Simulation summary

r2SCAN meta-GGA run on grain-boundary diffusion of Al in the fcc Rh Σ5 (001) twist boundary (remark: this method missed its lab check) finished: energy barrier for migration along [310] of the pair formed by Al on a Rh site and a Rh vacancy = 0.66 eV, energy barrier for migration along [-130] of the pair formed by Al on a Rh site and a Rh vacancy = 0.68 eV, diffusion barrier of the Al interstitial or interstitialcy along [310] = 0.69 eV, diffusion barrier of the Al interstitial or interstitialcy along [-130] = 0.70 eV
HSEsol run on β-Ga2O3, defect pair of a substitutional Hf impurity at the Ga site and a substitutional Li impurity at the Ga site, energetically preferred configuration in each charge state (remark: not checked against measurements) finished: V_rel (q = -1, EF = VBM) = 10.0 Å^3, charge-state -1 relaxation volume, Fermi level pinned to the conduction band edge = 2.9 Å^3, sensitivity of the defect formation energy to biaxial tensile strain in the (001) plane, charge state -1, electron chemical potential at the VBM = -141 meV/%, strain coefficient of the formation energy for uniaxial stress along [100], tension positive, charge state q = -1, EF = VBM = -38 meV/%
G0W0@ωB97X-D3(BJ)//ωB97X-D3(BJ) run on gaseous GaMe3(NH3), name: amminetrimethylgallium (remark: not checked against measurements) finished: BE of occupied level 2 (levels counted from the highest, degeneracies grouped) = 11.3 eV, BE of occupied level 3 (levels counted from the highest, degeneracies grouped) = 13.0 eV, BE of occupied level 4 (levels counted from the highest, degeneracies grouped) = 13.3 eV, BE of occupied level 5 (levels counted from the highest, degeneracies grouped) = 14.6 eV, BE of occupied level 6 (levels counted from the highest, degeneracies grouped) = 18.2 eV, BE of occupied level 7 (levels counted from the highest, degeneracies grouped) = 21.0 eV
r²SCAN molecular dynamics run on reconstructed clean monoclinic HfO2(001) in which each replaced O then gave way to 2 Br, at 0.9 per nm², recoil ejection of Br from the surface, PKA: outermost Br with 1 Br–Hf bond to the surface, E_PKA = 6.005 eV, direction: outward normal, cell: 1.06 nm², temperature: 0 K, one trajectory (remark: the fragment may still share charge with the slab where its flight was stopped) finished: kinetic energy of Br along the surface normal at t = 14.9 fs = 5.31 eV, kinetic energy of Br along the surface normal at t = 30.66 fs = 4.21 eV, kinetic energy of Br along the surface normal at t = 45.26 fs = 3.38 eV, kinetic energy of Br along the surface normal at t = 63.26 fs = 2.61 eV, kinetic energy of Br along the surface normal at t = 84.26 fs = 1.99 eV, kinetic energy of Br along the surface normal at t = 111.26 fs = 1.49 eV
PBEsol ΔSCF on r²SCAN+rVV10 geometries run on Al2O3(0001) (α phase, clean surface), surface O atom (bonded to 4 Al; level with the adsorbate-free surface's top heavy atom) beside reacted WCl6 (split into Cl5OW (with O from the slab, on Al) and Cl (on Al)), adsorption density 0.73 nm⁻² (remark: its lab check passed, but had no case like this; other products may be lower) finished: O 1s BE (vs. E_vac of the adsorbate-free surface, one-point calibration to experiment) = 536.69 eV, O 1s binding energy shift relative to the substrate peak = 1.22 eV
r²SCAN+rVV10//rev-vdW-DF2 run on MoO2Br2 adsorbed on Si-terminated tetragonal MoSi2(112) precovered with 4.0 N(CH3)2 per nm², 1.24 nm² cell (remark: the same calculation in rev-vdW-DF2 missed its lab check on clean surfaces; the surface itself rearranges) finished: adsorption energy, with more negative values meaning stronger binding = -3.19 eV
DFT (PBEsol) run on Si2N2O (space group Cmc21), sinoite structure, axes c < b < a, in tension along [100], other stresses relaxed (remark: past the first instability in r2SCAN) finished: Cauchy stress at 30% tensile strain = 67.1 GPa, Cauchy stress at 31.2% tensile strain = 67.9 GPa
PBEsol ΔSCF on r²SCAN+rVV10 geometries run on hydroxylated (001) surface of monoclinic ZrO2 with 7.5 bridging OH groups per nm², O atom (in Cl2HHfO; bonded to H and Hf, and to Zr of the surface) of the adsorbed product of the step O-HfCl3* + H2O → O-HfCl2(OH)* + HCl (earlier: HfCl4 binds at O-H and loses Cl as HCl), adsorption density 0.93 nm⁻² (remark: its lab check passed, but had no case like this; the product may have lower forms) finished: O 1s BE (vs. E_vac of the adsorbate-free surface, one-point calibration to experiment) = 536.99 eV, O 1s binding energy shift relative to the substrate peak = 1.86 eV